compound	space group	case	functional	remark	result
BN	F-43m	Cr on B's site, charge -1, spin 2, about Cs symmetry, nucleus: N with 3 B at 1.49 to 1.51 Å and 1 Cr at 1.86 Å, 1.86 Å from the atom with the most spin, mean of 2 alike	HSE06 hybrid DFT	-	N_p↑ − N_p↓ in the atom's PAW sphere 0.008 electrons
bulk solid phase of ScF3	Pm-3m	etch reaction ScF3(s) + 3 Htfac(g) → Sc(tfac)3(g) + 3 HF(g) (tfac = trifluoroacetylacetonate)	RPBE//r2SCAN+rVV10	only r2SCAN+rVV10 has a lab check's verdict	overall reaction energy per atom removed 1.99 eV
non-crystalline In–Ga–Zn oxide with [In]:[Ga]:[Zn] = 2:1:2	-	O atom (neighbours Zn at 1.95 Å (which has 4 O), Ga at 2.02 Å (4 O), In at 2.18 Å (5 O), Zn at 2.23 Å (4 O); 2.81 Å from the defect) at an O vacancy holding one H (charge +1; as H on metal; the missing O was bonded to 1 Ga and 3 Zn; nearest metals Zn at 2.0 Å, Zn at 2.2 Å, Ga at 2.3 Å, Zn at 2.7 Å and Zn at 3.3 Å)	HSE06 ΔSCF on r2SCAN geometries	not checked against measurements; a learned potential made the glass; without the cell's charged background, about 0.2 eV higher per unit of positive charge	O 1s core-level binding energy shift relative to the O average in the defect-free film 0.78 eV
reaction Ni(EtCp)2(g) + 7 N2H4(g) → Ni(s) + 14 HCN(g) + 16 H2(g)	-	-	ωB97M-V with measured sublimation enthalpies	this method missed its lab check	reaction enthalpy at 298 K 11.88 eV
non-crystalline In–Ga–Zn oxide with [In]:[Ga]:[Zn] = 1:4:1	-	O atom (of a hydroxyl; neighbours Ga at 1.97 Å (which has 5 O), Ga at 2.08 Å (5 O), Ga at 2.11 Å (5 O); H at 0.990 Å; 0.99 Å from the defect) at interstitial H (charge -1; as a hydroxyl; nearest metals Ga at 2.3 Å, Ga at 2.5 Å, Ga at 2.5 Å, Ga at 2.6 Å and Ga at 2.7 Å)	r2SCAN meta-GGA	such values missed their lab check; a learned potential made the glass; it may ionize in a larger cell; metals trap two of the electrons, and in HSE06 such forms are almost never as stable as charge +1	¹⁷O QCC (C_Q) -4.29 MHz; electric field gradient asymmetry parameter 0.87
α-quartz silica	P3_221	S–O complex (S_O–O_i), charge +1, spin 1/2, about C1 symmetry, nucleus: Si with 4 O at 1.58 to 1.69 Å, 2.82 Å from the atom with the most spin	PBEsol on HSE06 geometries	-	net spin within the atom's Voronoi cell 0.003 electrons
aluminum nitride	-	C–Ca complex (C_N–Ca_Al), charge +1, spin 1/2, about Cs symmetry, nucleus: Al with 4 N at 1.85 to 1.91 Å, 1.91 Å from the atom with the most spin, mean of 2 alike	HSE06 hybrid DFT	this charge is never the stable one	net spin within the atom's Voronoi cell -0.005 electrons; spin-up minus spin-down s occupation in the atom's PAW sphere -0.003 electrons; N_p↑ − N_p↓ in the atom's PAW sphere -0.006 electrons; integrated d spin density inside the atomic PAW sphere 0.003 electrons
surface reaction CH3C(CH2)NC(CH2)NC(CH3)CH3* → CH3C(CH2)NC(CH2)NC(CH2)CH3* + H* over η2-CuAl(001) (Al/Cu termination, b < c < a setting)	-	-	harmonic transition-state theory on RPBE//rev-vdW-DF2	-	log10(k_1/s⁻¹), forward step, T = 200 °C 5.3; log10(k_1/s⁻¹), forward step, T = 300 °C 6.8; log10(k_1/s⁻¹), forward step, T = 400 °C 7.8; log10 of the backward rate constant in site⁻¹ s⁻¹ at 300 °C and unit coverages 5.2
the reactant complex of the gas-phase protolysis AlCl2F + HCl → AlCl3 + HF	-	singlet	ωB97X-D3(BJ)	-	separation of the hydrogen and fluorine atoms between which the reaction forms a bond 2.47 Å; Mayer bond index of the H-F bond that the reaction creates 0.00
aqueous-phase Si–O bond scission by H2O, assisted by NH3, in the Si(OH)3–OB(OH)2 cluster model of borosilicate glass	-	explicit solvation by 3 further H2O, 1 mol dm⁻³ etchant, by an associative mechanism	B3LYP-D4/C-PCM	this method missed its lab check	free energy rise between the two structures that determine the ωB97M-V barrier (25 °C) 52.3 kJ mol⁻¹
CH3 on diazabutadiene-precovered (0.7 iPr-dad nm⁻²) Si-terminated CoSi2(111)	-	1.49 nm² cell, iPr-dad: 1,4-diisopropyl-1,4-diazabutadiene	rev-vdW-DF2	-	smallest bond length between C of the adsorbate and Si of the surface 1.91 Å; carbon–hydrogen bond length in the adsorbate 1.10 Å
gallium arsenide	F-43m	ordered alloy with Se substituting for 1 of 8 As atoms, electrically neutral F-43m cell of Ga8As7Se, tensile test along [111], fully relaxed apart from the imposed strain	r2SCAN meta-GGA	-	strain energy at 13.2% tensile strain 105.4 meV atom⁻¹; strain energy at 13.8% tensile strain 112.7 meV atom⁻¹; strain energy at 14.4% tensile strain 121.3 meV atom⁻¹; strain energy at 15% tensile strain 129.6 meV atom⁻¹
P replacing Al at the θ-CuAl2(001)/WC-type TaN(0001) coincidence interface (Al-terminated CuAl2, Ta-terminated TaN)	-	interfacial solute density of one atom per 1.08 nm², 3:15 surface cells in coincidence at 15°, TaN side strained by 0.1% and -3.7%	r2SCAN meta-GGA	not checked against measurements; an idealized interface, with no sites tried inside the TaN; may depend strongly on the coverage; the host has moments that may be an artifact; the conductor would break within itself first; the fracture surfaces are metastable	bulk-to-free-surface segregation energy of a substitutional solute, bulk CuAl2 to CuAl2 fracture surface (negative ⇒ segregation favoured) -2.01 eV
Al2O3 film on the Ga-terminated GaSb(001) substrate	-	mean line of the regular Ga atoms inside the GaSb in a stack	HSE06 ΔSCF	one small model of the interface	Ga 2p core-level shift vs. GaCl3 gas (solid BE from the GaSb VBM, gas BE from the vacuum level) -9.34 eV
copper	Fm-3m	ordered alloy with Bi substituting for 1 of 16 Cu atoms, neutral Cu15Bi cell with Im-3m symmetry, [110] tension, lateral contraction and shears free to relax	r2SCAN meta-GGA	-	length of the most stretched Cu–Cu bond at 7.5% tensile strain 2.753 Å; length of the most stretched Cu–Cu bond at 8.1% tensile strain 2.778 Å; length of the most stretched Cu–Cu bond at 8.8% tensile strain 2.801 Å; length of the most stretched Cu–Cu bond at 10% tensile strain 2.850 Å
AlOs	Pm-3m	Rh impurity, chemical potentials bounded by the elemental phases or spontaneous vacancy formation, competing compounds not considered	optB86b-vdW on r2SCAN geometries	the same calculation in r2SCAN missed its lab check; this route is in doubt	Q (V_Al mechanism, equilibrium, Os-rich, from the most stable site) 8.18 eV; Al-rich equilibrium activation enthalpy of diffusion via V_Al, with its most stable site as the zero of energy 10.39 eV
rutile-type TiO2(110) slab with 5.2 HBr per nm² adsorbed on its originally bare surface	-	removal of one surface atom as TiBr4(g), simulation cell with a 1.15 nm² cross-section parallel to the surface	rev-vdW-DF2//r2SCAN+rVV10	not checked against measurements; a rebuilt layer, which a real surface needn't reach; an upper bound; sensitive to the slab's thickness	ΔE_removal at the most favorable site found, with any ligands drawn from the surface 2.93 eV
orthorhombic (Pca2_1) HfO2(001) ferroelectric capacitor with W(110) electrodes at zero bias	-	8 cation planes thick, bcc W strained to fit the film, abrupt single-domain model, polarization counted from cubic fluorite, with 1/2 N added for each outermost cation at its top interface, polarized toward the top interface	r2SCAN+rVV10	not checked against measurements	polarisation along the film normal at mid-thickness as a proportion of its bulk value 102 %
amorphous Si3N4 slab bearing 4.3 NH2 and 4.3 NH per square nanometer of surface	-	etch step (*N)3SiF + HF(g) → (*N)2SiF2 + *NH (HF breaking the Si-N back bond, with a neighbouring group of the surface as the proton's relay), Si center, neighbors before reaction F (1.61 Å), N (1.74 Å), N (1.74 Å) and N (1.75 Å), scission of the 1.74 Å bond, 1.16 nm² cell	RPBE//r2SCAN+rVV10	r2SCAN+rVV10 missed its lab check on barriers; a higher saddle may lie on the way; its edge-sharing tetrahedra may be unusually reactive; one patch of a glass that a learned potential made; one site of one small amorphous model; the saddle covers only a later part of the step; the surface is metastable, as it has a lower form	transition-state energy relative to the separated reactants 1.58 eV
an SnS-type monolayer of SiGeSeTe (Si and Se above, Ge and Te below)	-	second-lowest form kept from a search in a 2×2 cell, on the polar form's lattice, space group P1	r2SCAN+rVV10	not checked against measurements; only roughly relaxed, and may have returned to the polar or another known form	magnitude of the electrostatic potential step across it 0.22 V; vertical centre-to-centre distance between the highest and lowest atoms 3.52 Å
2H-WSe2:Sb (P63/mmc, [Sb] = 6.7×10²⁰ cm⁻³, 2.08% of Se sites)	-	bulk layered structure, periodically repeated neutral impurities, r2SCAN+rVV10 lattice of the pure host, spin-orbit coupling not included	LAK on r2SCAN+rVV10 geometries	not checked against measurements	no. of itinerant holes per dopant atom 1
the reaction TaCl5* → TaCl4* + Cl* on Si-terminated TaSi2(10-12) precovered with 7.9 Cl per nm²	-	1.53 nm² cell	RPBE//rev-vdW-DF2	the layer has a lower arrangement that the search missed; the saddle has no imaginary mode on a rigid slab; the surface itself rearranges; counts from the reactant's rearranged layer; the top may be too high, as its layer is in a higher form than the reactant's; may include a further rebuilding of the surface	energy of the activated complex relative to the reactant in the gas phase 3.61 eV
cristobalite-like germanium diselenide	I-42d	Nb-for-Ge substitution (Nb_Ge)	DD-RSH-CAM	less sure for a partly filled d or f shell; this method missed its lab check	(+1/0) charge transition level above the VBM 0.94 eV; (+1/0) charge transition level below the CBM 1.92 eV; (0/-2) charge transition level above the VBM 2.06 eV; (0/-2) charge transition level below the CBM 0.80 eV
step in which adsorbed AlCl2 and adsorbed NiCl2 react to give adsorbed AlCl3 and adsorbed NiCl on Al-terminated Ni2Al3(10-11)	-	-	harmonic transition-state theory on rev-vdW-DF2	this method missed its lab check on barriers; the path may rise further; only an estimate, as no saddle converged	log10(k_f/s⁻¹) at 200 °C, per site at unit coverages 6.9; log10(k_f/s⁻¹) at 300 °C, per site at unit coverages 7.9; log10(k_f/s⁻¹) at 400 °C, per site at unit coverages 8.5; log10 of the backward rate constant in site⁻¹ s⁻¹ at 300 °C and unit coverages 5.3